{"formula": "S diffusion along the Σ11 (113)[1-10] symmetric tilt grain boundary in fcc Cu", "xc": "r2SCAN", "remark": "this method missed its lab check", "Em of the S–vacancy complex on Cu sites, ∥ [1-10] [eV]": 0.80, "Em of the S–vacancy complex on Cu sites, ∥ [33-2] [eV]": 1.01, "Em of the S interstitial/interstitialcy along [1-10] [eV]": 1.12, "Em of the S interstitial/interstitialcy along [33-2] [eV]": 1.48}